Computed values

- Li2PdBr6 (#162), neutral antisite lithium on the bromine sublattice, vs. pure elements, 27 atoms/cell: r2SCAN+rVV10 E_f -1.31 eV
- LaYPS (#160), neutral yttrium-site vacancy, vs. pure elements, 52 atoms/cell: SevenNet-0 (machine-learned potential) E_f 3.44 eV